First-principles data

DFT (LDA) gives ordered Ba0.5Sr0.5Hf0.5Zr0.5O3 (P4/nmm, #129) (remark: doubtful: it includes the strain energy of another functional's geometry) an enthalpy of mixing ΔH_mix from the P4/mmm end members BaSrHf2O6 and BaSrZr2O6 of -0.219 meV per atom.